Formula, Symmetry, Case, Method, Remark, Result
Fe3Al2(010) slab, Fdd2, film thickness 6.1 Å, HISS, "doubtful: the cells may differ in a second way, such as a distortion that only some of them made, so their differences needn't come from the stated change", magnetic moment 1.7 μB per atom
ZrMo2B4(010) slab, Immm, film thickness 8.2 Å, r2SCAN, -, work function 4.5 eV
beta-Y2Si2O7, C2/m, "Mo substituting for Y, 1 in 6", HSE06, -, substitution energy 6.2 eV
Tl2ZrCl4Br2, C2/m, -, PBEsol, -, electron effective mass 1.74 electron masses